With r²SCAN, we obtain for PtAl4B (space group I41/amd) an unscreened Drude plasma energy of 4.76 eV, a smallest principal Drude plasma energy ħω_p of 4.52 eV, a position of the lowest plasmon resonance of 18.47 eV, a solar absorptance αs (opaque) of 50 %, a daylight transmittance of a 10 nm film of 32 % and a width of the photon-energy range with hyperbolic dispersion of 0.00 eV. With r2SCAN+rVV10, we obtain for BaAg2BiSb (space group P4/nmm) an unscreened Drude plasma energy of 4.16 eV, a smallest principal Drude plasma energy ħω_p of 1.35 eV, a position of the lowest plasmon resonance of 1.67 eV, an above-plasmon transparency window width of 0.00 eV, a solar absorptance αs (opaque) of 50 % and a daylight transmittance of a 10 nm film of 30 %. With r²SCAN, we obtain for Sr2Cu4GeSi3 (space group P-4m2) an unscreened Drude plasma energy of 5.77 eV, a smallest principal Drude plasma energy ħω_p of 4.69 eV, a position of the lowest plasmon resonance of 14.12 eV, a localized surface plasmon resonance quality factor −ε1/ε2 at 633 nm of 0.97, a solar absorptance αs (opaque) of 36 % and a daylight transmittance of a 10 nm film of 48 %. Calculations on YScCu2 (space group P4/mmm) with r²SCAN yield an unscreened Drude plasma energy of 5.11 eV, a smallest principal Drude plasma energy ħω_p of 4.99 eV, a position of the lowest plasmon resonance of 12.51 eV, a localized surface plasmon resonance quality factor −ε1/ε2 at 633 nm of 0.37, a solar absorptance αs (opaque) of 40 % and a daylight transmittance of a 10 nm film of 49 %. With r²SCAN, we obtain for La2Mg4NiPt (space group Amm2) an unscreened Drude plasma energy of 3.15 eV, a smallest principal Drude plasma energy ħω_p of 2.16 eV, a position of the lowest plasmon resonance of 11.31 eV, a localized surface plasmon resonance quality factor −ε1/ε2 at 633 nm of 0.19, a solar absorptance αs (opaque) of 39 % and a daylight transmittance of a 10 nm film of 22 %. Calculations on La2Pd3CuZn4 (space group P-4m2) with r²SCAN yield an unscreened Drude plasma energy of 4.82 eV, a smallest principal Drude plasma energy ħω_p of 3.96 eV, a position of the lowest plasmon resonance of 11.20 eV, a localized surface plasmon resonance quality factor −ε1/ε2 at 633 nm of 0.56, a solar absorptance αs (opaque) of 33 % and a daylight transmittance of a 10 nm film of 32 %. With r²SCAN, we obtain for HfAgAuZn (space group F-43m) an unscreened Drude plasma energy of 4.54 eV, a position of the lowest plasmon resonance of 12.80 eV, a localized surface plasmon resonance quality factor −ε1/ε2 at 633 nm of 0.35, a solar absorptance αs (opaque) of 44 %, a daylight transmittance of a 10 nm film of 38 % and a mean imaginary dielectric constant ε₂ due to interband transitions at wavelengths of 800 to 2500 nm of 32. With r²SCAN, we obtain for ZrTiSi2 (space group P21/m) an unscreened Drude plasma energy of 2.63 eV, a position of the lowest plasmon resonance of 18.25 eV, a solar absorptance αs (opaque) of 46 %, a daylight transmittance of a 10 nm film of 27 %, a width of the photon-energy range with hyperbolic dispersion of 0.00 eV and a mean imaginary dielectric constant ε₂ due to interband transitions at wavelengths of 800 to 2500 nm of 40. Calculations on CoRh2Pt (space group P4/mmm) with r²SCAN yield an unscreened Drude plasma energy of 6.99 eV, a smallest principal Drude plasma energy ħω_p of 6.64 eV, a localized surface plasmon resonance quality factor −ε1/ε2 at 633 nm of 0.76, a solar absorptance αs (opaque) of 23 %, a daylight transmittance of a 10 nm film of 13 % and a width of the photon-energy range with hyperbolic dispersion of 0.00 eV. With r2SCAN+rVV10, we obtain for Ca2PtBi (space group P4/mmm) an unscreened Drude plasma energy of 6.33 eV, a smallest principal Drude plasma energy ħω_p of 3.25 eV, a position of the lowest plasmon resonance of 11.44 eV, a localized surface plasmon resonance quality factor −ε1/ε2 at 633 nm of 0.45, a solar absorptance αs (opaque) of 30 % and a daylight transmittance of a 10 nm film of 38 %. With r²SCAN, we obtain for Ca2PdAs2 (space group C2/m) an unscreened Drude plasma energy of 1.78 eV, a smallest principal Drude plasma energy ħω_p of 1.44 eV, a position of the lowest plasmon resonance of 14.32 eV, a solar absorptance αs (opaque) of 61 %, a daylight transmittance of a 10 nm film of 32 % and a width of the photon-energy range with hyperbolic dispersion of 0.02 eV. With r²SCAN, we obtain for La3Ni2Sn7 (space group Cmmm) an unscreened Drude plasma energy of 3.30 eV, a smallest principal Drude plasma energy ħω_p of 2.32 eV, a position of the lowest plasmon resonance of 13.35 eV, a localized surface plasmon resonance quality factor −ε1/ε2 at 633 nm of 0.10, a solar absorptance αs (opaque) of 40 % and a daylight transmittance of a 10 nm film of 23 %. Calculations on LaPdAuSn (space group P63mc) with r²SCAN yield an unscreened Drude plasma energy of 4.43 eV, a smallest principal Drude plasma energy ħω_p of 3.22 eV, a position of the lowest plasmon resonance of 11.82 eV, a solar absorptance αs (opaque) of 44 %, a daylight transmittance of a 10 nm film of 40 % and a width of the photon-energy range with hyperbolic dispersion of 0.00 eV. With r²SCAN, we obtain for V2WFe (space group P4/mmm) an unscreened Drude plasma energy of 5.05 eV, a smallest principal Drude plasma energy ħω_p of 4.97 eV, a position of the lowest plasmon resonance of 15.89 eV, a solar absorptance αs (opaque) of 38 %, a daylight transmittance of a 10 nm film of 14 % and a width of the photon-energy range with hyperbolic dispersion of 0.00 eV. With r²SCAN, we obtain for La3CoGa3Ge2 (space group P-62m) an unscreened Drude plasma energy of 2.52 eV, a smallest principal Drude plasma energy ħω_p of 2.27 eV, a position of the lowest plasmon resonance of 13.88 eV, a solar absorptance αs (opaque) of 46 %, a daylight transmittance of a 10 nm film of 16 % and a width of the photon-energy range with hyperbolic dispersion of 0.00 eV. With r²SCAN, we obtain for HfNbGe2Sb2 (space group P4mm) an unscreened Drude plasma energy of 3.18 eV, a smallest principal Drude plasma energy ħω_p of 1.73 eV, a position of the lowest plasmon resonance of 18.26 eV, a solar absorptance αs (opaque) of 50 %, a daylight transmittance of a 10 nm film of 17 % and a width of the photon-energy range with hyperbolic dispersion of 0.00 eV. With r²SCAN, we obtain for Sc2FePd (space group P4/mmm) an unscreened Drude plasma energy of 5.27 eV, a smallest principal Drude plasma energy ħω_p of 4.74 eV, a position of the lowest plasmon resonance of 11.52 eV, a localized surface plasmon resonance quality factor −ε1/ε2 at 633 nm of 0.38, a solar absorptance αs (opaque) of 41 % and a daylight transmittance of a 10 nm film of 36 %. Calculations on MoMnPt2 (space group P4/mmm) with r²SCAN yield an unscreened Drude plasma energy of 3.07 eV, a smallest principal Drude plasma energy ħω_p of 2.03 eV, a position of the lowest plasmon resonance of 11.89 eV, a solar absorptance αs (opaque) of 37 %, a daylight transmittance of a 10 nm film of 12 % and a width of the photon-energy range with hyperbolic dispersion of 0.00 eV. Calculations on Y2Ru5InSi2 (space group P4/mbm) with r²SCAN yield an unscreened Drude plasma energy of 3.20 eV, a smallest principal Drude plasma energy ħω_p of 2.20 eV, a position of the lowest plasmon resonance of 18.64 eV, a solar absorptance αs (opaque) of 51 %, a daylight transmittance of a 10 nm film of 29 % and a width of the photon-energy range with hyperbolic dispersion of 0.00 eV. With r²SCAN, we obtain for Y2Cu7Al (space group P-4m2) an unscreened Drude plasma energy of 5.34 eV, a smallest principal Drude plasma energy ħω_p of 4.07 eV, a position of the lowest plasmon resonance of 12.82 eV, a localized surface plasmon resonance quality factor −ε1/ε2 at 633 nm of 1.3, a solar absorptance αs (opaque) of 27 % and a daylight transmittance of a 10 nm film of 41 %. With r²SCAN, we obtain for SrNi3As2 (space group C2/m) an unscreened Drude plasma energy of 2.90 eV, a smallest principal Drude plasma energy ħω_p of 2.15 eV, a position of the lowest plasmon resonance of 15.72 eV, a localized surface plasmon resonance quality factor −ε1/ε2 at 633 nm of 0.08, a solar absorptance αs (opaque) of 46 % and a daylight transmittance of a 10 nm film of 38 %. With r2SCAN+rVV10, we obtain for AgIn3Bi (space group P21/m) an unscreened Drude plasma energy of 5.85 eV, a smallest principal Drude plasma energy ħω_p of 4.69 eV, a position of the lowest plasmon resonance of 10.98 eV, a localized surface plasmon resonance quality factor −ε1/ε2 at 633 nm of 0.96, a solar absorptance αs (opaque) of 20 % and a daylight transmittance of a 10 nm film of 13 %. With r²SCAN, we obtain for L12 TiPt3 (space group Pm-3m) an unscreened Drude plasma energy of 2.60 eV, a position of the lowest plasmon resonance of 21.89 eV, a solar absorptance αs (opaque) of 40 %, a daylight transmittance of a 10 nm film of 9 % and a mean imaginary dielectric constant ε₂ due to interband transitions at wavelengths of 800 to 2500 nm of 31. Calculations on Pt4Sn12Bi (space group Im-3) with r²SCAN yield an unscreened Drude plasma energy of 4.25 eV, a position of the lowest plasmon resonance of 14.51 eV, a localized surface plasmon resonance quality factor −ε1/ε2 at 633 nm of 0.53, a solar absorptance αs (opaque) of 27 %, a daylight transmittance of a 10 nm film of 21 % and a mean imaginary dielectric constant ε₂ due to interband transitions at wavelengths of 800 to 2500 nm of 72.